DFT results

hydrogen-terminated silicon (111) with one hydrogen atom on each outermost silicon atom, C atom (in C5H3F6O2; bonded to H, O and 2 C) of reacted hexafluoroacetylacetone (enol) (turned into C5H3F6O2 (with H from the slab, on Si)), coverage 0.87 per nm² by HSE06 ΔSCF on r2SCAN+rVV10 geometries (remark: not checked against measurements; other products may be lower) -> C 1s core-electron binding energy (CEBE) shift relative to C attached to O and 2 C in hexafluoroacetylacetone vapor, with heavy neighbors 1.23, 1.43 and 1.54 Å away -2.67 eV
clean Cu(111) surface, C atom (bonded to 3 H, and to 3 Cu of the surface) of intact adsorbed CH3, coverage 1.14 per nm² by PBEsol ΔSCF on r2SCAN+rVV10 geometries (remark: not checked against measurements) -> carbon 1s core-electron binding energy shift (ΔCEBE) from C bonded to 4 H in gaseous CH4, after addition of the work function of the surface without adsorbate -2.16 eV
bare monoclinic HfO2(-111), C atom (bonded to 3 H and C) of intact adsorbed EtOH, coverage 0.76 per nm² by r2SCAN ΔSCF on r2SCAN+rVV10 geometries (remark: not checked against measurements) -> core-level C 1s binding-energy shift (relative to C bonded to 3 H and C in gaseous EtOH) -0.27 eV, initial-state part of the C 1s shift (relative to C bonded to 3 H and C in gaseous EtOH) 0.94 eV, final-state (screening) part of the C 1s shift (relative to C bonded to 3 H and C in gaseous EtOH) -1.21 eV
clean Ru(0001) surface, C atom (bonded to 2 H, C and S) of intact adsorbed EtSH, coverage 0.99 per nm² by RPBE ΔSCF on r2SCAN+rVV10 geometries (remark: not checked against measurements; at best metastable, as a reacted form is lower) -> core-level C 1s binding-energy shift (relative to C bonded to 2 H, C and S in gaseous EtSH, after adding the adsorbate-free surface's work function) -1.61 eV
α-cristobalite SiO2(101) with 4.9 single silanols per nm², C atom (in C2H7AlN; bonded to 3 H and C) of the adsorbed product of the step O-AlEt2* + NH3 → O-AlEt(NH2)* + C2H6 (earlier: AlEt3 monomer binds at O-H and loses Et as C2H6), coverage 0.61 per nm² by PBEsol ΔSCF on r2SCAN+rVV10 geometries (remark: not checked against measurements; the product may have lower forms) -> ΔEB(C 1s) relative to C bound to 3 H and C in the free Al(C2H5)3 molecule -0.61 eV
clean Mo(110) surface, C atom (bonded to 3 H and C) of intact adsorbed EtOH, coverage 0.89 per nm² by PBEsol ΔSCF on r2SCAN+rVV10 geometries (remark: not checked against measurements) -> core-level C 1s binding-energy shift (relative to C bonded to 3 H and C in gaseous EtOH, after adding the adsorbate-free surface's work function) -0.48 eV
hydroxyl-terminated wurtzite ZnO(0001) with bridging OH at a surface density of 5.6 nm⁻², C atom (in C6H6N; bonded to N and 2 C) of the adsorbed product of the step OH* + aniline → NHPh* + H2O, coverage 0.92 per nm² by r2SCAN ΔSCF on r2SCAN+rVV10 geometries (remark: not checked against measurements; the slab has an unscreened polarization field; the product may have lower forms) -> C 1s CLS (ref. C bonded to N and 2 C in gaseous aniline) -2.53 eV, initial-state part of the C 1s shift (relative to C bonded to N and 2 C in gaseous aniline) -1.22 eV, final-state (screening) part of the C 1s shift (relative to C bonded to N and 2 C in gaseous aniline) -1.31 eV
clean (0001) face of Al2O3 in the alpha phase, C atom (bonded to 3 H and N; one of 2 alike) of intact adsorbed HNMe2, coverage 0.73 per nm² by r2SCAN ΔSCF on r2SCAN+rVV10 geometries (remark: not checked against measurements) -> core-level C 1s binding-energy shift (relative to C bonded to 3 H and N in gaseous HNMe2) 0.32 eV, initial-state part of the C 1s shift (relative to C bonded to 3 H and N in gaseous HNMe2) 1.27 eV, final-state (screening) part of the C 1s shift (relative to C bonded to 3 H and N in gaseous HNMe2) -0.95 eV
clean Co(0001) surface, C atom (bonded to H and 2 C, and to Co of the surface; one of 2 alike) of intact adsorbed pyrrole, coverage 1.19 per nm² by r2SCAN ΔSCF on r2SCAN+rVV10 geometries (remark: not checked against measurements) -> core-level C 1s binding-energy shift (relative to C bonded to H and 2 C in gaseous pyrrole, after adding the adsorbate-free surface's work function) -0.48 eV, initial-state part of the C 1s shift (relative to C bonded to H and 2 C in gaseous pyrrole, after adding the adsorbate-free surface's work function) 2.71 eV, final-state (screening) part of the C 1s shift (relative to C bonded to H and 2 C in gaseous pyrrole, after adding the adsorbate-free surface's work function) -3.19 eV
bare RuAl(110), C atom (bonded to H, 2 C and Ru; C-C 1.44 to 1.46 Å, C-Ru 2.12 Å; one of 2 alike) of intact adsorbed Ru(EtCp)2, coverage 1.00 per nm² by r2SCAN ΔSCF on r2SCAN+rVV10 geometries (remark: not checked against measurements; partly dissociated, with a bond stretched by over 18%; at best metastable, as a reacted form is lower) -> C 1s BE shift from Ru(EtCp)2 vapor (reference atom: C bonded to H, 2 C and Ru, with heavy neighbors at 1.43, 1.43 and 2.18 Å), with the work function of the surface before adsorption added -0.90 eV, initial-state part of the C 1s shift (relative to C bonded to H, 2 C and Ru in gaseous Ru(EtCp)2, 1.43, 1.43 and 2.18 Å from its heavy neighbours, after adding the adsorbate-free surface's work function) 1.26 eV, final-state (screening) part of the C 1s shift (relative to C bonded to H, 2 C and Ru in gaseous Ru(EtCp)2, 1.43, 1.43 and 2.18 Å from its heavy neighbours, after adding the adsorbate-free surface's work function) -2.16 eV
SiO2/4H-SiC (polar faces), C atom (bonded to 1 C at 1.30 Å and 2 Si at 1.83 Å; bonded to the added C; 6.1 Å into the 4H-SiC from the interface at the C face (000-1) of 4H-SiC) at interstitial C (charge +1; spin moment 1 μB; 5.3 Å into the 4H-SiC from the interface at the C face (000-1) of 4H-SiC) in a stack by PBEsol ΔSCF on HSE06 geometries (remark: atoms' shifts narrowly missed their lab check; one small model of the interface; the mean of any spin-split line; includes a move of the unpaired electrons, which photoemission may not show) -> ΔEB(C 1s) relative to the mean EB inside the 4H-SiC without the defect 0.80 eV
(0001) face of beta-Si3N4 bearing 6.0 NH2 and 6.0 NH species per square nanometre, C atom (in C5H13O2Si; bonded to 2 H, C and Si) of the adsorbed product of the step N-H* + Si(nPr)(OMe)3 → N-Si(nPr)(OMe)2* + MeOH, coverage 0.67 per nm² by HSE06 ΔSCF on r2SCAN+rVV10 geometries (remark: not checked against measurements; the product may have lower forms) -> core-level C 1s binding-energy shift (relative to C bonded to 2 H, C and Si in gaseous Si(nPr)(OMe)3) -1.30 eV
clean Ir(111) surface, C atom (bonded to O and Co, and to Ir of the surface) of intact adsorbed CoCp(CO)2, coverage 0.98 per nm² by PBEsol ΔSCF on r2SCAN+rVV10 geometries (remark: not checked against measurements; partly dissociated, with a bond stretched by over 18%; at best metastable, as a reacted form is lower) -> C 1s BE shift with respect to C bonded to O and Co in CoCp(CO)2 vapor, with the adsorbate-free surface's WF added -1.30 eV
bare W(110), C atom (bonded to 3 H and N; one of 3 alike) of intact adsorbed NMe3, coverage 0.88 per nm² by PBEsol ΔSCF on r2SCAN+rVV10 geometries (remark: not checked against measurements) -> core-level C 1s binding-energy shift (relative to C bonded to 3 H and N in gaseous NMe3, after adding the adsorbate-free surface's work function) -0.76 eV
pristine (001) facet of C54-type TiSi2, C atom (bonded to H and 2 C) of intact adsorbed hexafluoroacetylacetone (enol), coverage 0.64 per nm² by r2SCAN ΔSCF on r2SCAN+rVV10 geometries (remark: not checked against measurements; the thin slab distorts; the surface is metastable, as it has a lower form) -> core-level C 1s binding-energy shift (relative to C bonded to H and 2 C in gaseous Hhfac, after adding the adsorbate-free surface's work function) -3.36 eV, initial-state part of the C 1s shift (relative to C bonded to H and 2 C in gaseous Hhfac, after adding the adsorbate-free surface's work function) -0.81 eV, final-state (screening) part of the C 1s shift (relative to C bonded to H and 2 C in gaseous Hhfac, after adding the adsorbate-free surface's work function) -2.55 eV
a-InGaZnO4 functionalized with OH at 6.9 groups/nm², C atom (bonded to 2 H, C and S) of intact adsorbed EtSH, coverage 0.86 per nm² by HSE06 ΔSCF on r2SCAN+rVV10 geometries (remark: not checked against measurements; one small patch, and a learned potential made the glass; the surface is metastable, as it has a lower form) -> core-level C 1s binding-energy shift (relative to C bonded to 2 H, C and S in gaseous EtSH) -0.67 eV